At the r²SCAN ΔSCF on r²SCAN+rVV10 geometries level, a surface Pt atom (bonded to 2 H and 9 Pt; 0.1 Å above the adsorbate-free surface's top heavy atom; one of 3 alike) beside reacted trisilylamine (split into H3NSi3 (on Pt) and 6 × H (on Pt)) on bare Pt(111) (coverage 0.94 per nm²) (remark: its lab check passed, but had no case like this; other products may be lower) shows a Pt 4f7/2 core-level binding energy relative to E$_F$ (calibrated against one experimental peak) of 71.36 eV, a Pt 4f7/2 relative binding energy (substrate line set to zero) of 0.30 eV, a Pt 4f7/2 CLS in the initial-state approximation, relative to the substrate peak of -0.05 eV and a Pt 4f7/2 final-state shift vs. the substrate line of 0.35 eV.